1. OH-terminated amorphous SiO2 (4.1 OH nm⁻²), H2 adsorbed on a full inhibitor layer of ethanol (bound by EtOH + OH* → C2H5O* + H2O; 3.4 per nm²), 1.45 nm² cell: rev-vdW-DF2//r2SCAN+rVV10 (remark: r2SCAN+rVV10 missed its lab check on layers' densities and losses; one patch of a glass that a learned potential made; the slab has a lower form) molecular adsorption energy (negative if bound) -0.12 eV
2. amorphous Si3N4 with 4.3 NH2 and 4.3 NH per nm², dicarbonyl(methylcyclopentadienyl)(nitrosyl)molybdenum adsorbed, 1.16 nm² cell: ωB97M-V//r2SCAN+rVV10 (remark: not checked against measurements; one patch of a glass that a learned potential made; the slab has a lower form) molecular adsorption energy (negative if bound) -0.97 eV
3. clean W(110) surface, MoO2Cl2 adsorbed on a full inhibitor layer of acetylacetone (enol) (bound by Hacac → C5H7O2* + ½ H2; 2.7 per nm²), less one molecule per cell,, 1.48 nm² cell: optB88-vdW//r2SCAN+rVV10 (remark: not checked against measurements; its electronic state is in doubt) molecular adsorption energy (negative if bound) -4.96 eV
4. amorphous HfO2 with 6.7 OH per nm², tetrakis(dimethylamido)hafnium adsorbed on a full inhibitor layer of benzenethiol (bound by PhSH + OH* → C6H5S* + H2O; 4.2 per nm²), 1.19 nm² cell: optB88-vdW//r2SCAN+rVV10 (remark: not checked against measurements; one patch of a glass that a learned potential made) molecular adsorption energy (negative if bound) -1.00 eV
5. clean Ru(0001) surface, trimethylaluminium adsorbed on a full inhibitor layer of aniline (bound by aniline → C6H6N* + ½ H2; 1.9 per nm²), 1.57 nm² cell: optB88-vdW//r2SCAN+rVV10 (remark: not checked against measurements) molecular adsorption energy (negative if bound) -1.47 eV
6. TiN(111), with a full layer of NH in the places of the next N, RuO4 adsorbed, 0.93 nm² cell: r2SCAN+rVV10 (remark: not checked against measurements; a structure isn't fully relaxed; includes a rearrangement of the surface) molecular adsorption energy (negative if bound) -2.79 eV
7. OH-terminated amorphous Al2O3 (7.2 OH nm⁻²), butyl(dimethylamino)dimethylsilane adsorbed, 2.22 nm² cell: r2SCAN+rVV10 (remark: not checked against measurements; one patch of a glass that a learned potential made; the slab has a lower form) molecular adsorption energy (negative if bound) -1.42 eV